crystal & symmetry & case & functional & remark & result \\
\hline
a-InGaZnO$_{4}$ model prepared by cooling at 3 K/ps & - & O atom (bonded to 1 In, 1 Ga and 1 Zn; 3.68 Å from the defect) at an O vacancy (charge 0; the missing O was bonded to 1 In, 1 Ga and 1 Zn; nearest metals In at 1.7 Å, Zn at 2.0 Å, Ga at 2.1 Å, Zn at 2.8 Å and Ga at 3.1 Å) & r2SCAN meta-GGA & such values missed their lab check; a learned potential made the glass; it may ionize in a larger cell & oxygen-17 quadrupolar coupling C_Q 3.26 MHz; quadrupolar asymmetry 0.58 \\
3C-SiC & F$\bar{4}$3m & W dopant on a C site, charge +2, W relaxed off the site, no free-carrier scattering & PBEsol (partly with r2SCAN force constants) + T-matrix and Boltzmann transport & the same calculation in r2SCAN missed its lab check on dopants that give free carriers; the defect's scattering is probably a little low; may not be converged in the phonon mesh; rough, as it's largely extrapolated to long waves; from a small supercell, whose images affect the defect strongly & phonon heat conductivity for 1 × 10²¹ defects per cubic centimeter at 300 K 32.9 W m-1 K-1 \\